Calculated properties

* SrSeO₃ [Pnma]: GGA-PBE D_calc 4.43 g/cm^3, ΔE vs. competing phases -100 meV/atom, E_coh per atom 4.61 eV atom⁻¹
* LaLu₃TeSe₅ [P1]: optB86b-vdW D_calc 6.83 g/cm^3, ΔE vs. competing phases 66 meV/atom
* Tl₂SnTe₂ [P1̄], no spin: r²SCAN+rVV10 D_calc 7.84 g/cm^3, E_coh per atom 2.93 eV atom⁻¹
* CHP [I4mm]: r²SCAN+D4 D_calc 1.24 g/cm^3, ΔE vs. competing phases 938 meV/atom